Simulation summary

| Formula | Method | Zero-point energy change on adsorption [eV] | Net Bader charge on the adsorbate [e] | Work function change on adsorption (one adsorbate per 1.23 nm²) [eV] | Highest harmonic wavenumber of the adsorbate [cm-1] |
|---|---|---|---|---|---|
| AlH3(N(CH3)3) adsorbed on Al/Cu-terminated η2-CuAl(001) (axes b < c < a) | rev-vdW-DF2 | 0.08 | -0.53 | -1.33 | 3047 |